{"formula": "ordered CsRbTe0.5Se0.5", "sg": "P2_1/m", "xc": "hybrid DFT (HSE06)", "remark": "doubtful: it includes the strain energy of another functional's geometry", "total-energy difference E − E(ordered Imma) [meV atom⁻¹]": 1.146}